Computed values

Calculations on NaBeSb [P4/nmm, tetragonal] with GGA-PBEsol yield an electron band mass of 0.35 mₑ.